Computed values

| formula | theory | trap depth E_t for the first electron [eV] | vertical trap depth of the first electron [eV] | correlation energy (U) [eV] |
|---|---|---|---|---|
| fourfold-coordinated vacancy adjacent to one Sr dopant in polar HfO2 at Δμ(O) = −4.5 eV | VASP (PBEsol, Makov-Payne) | 1.27 | 2.41 | 0.336 |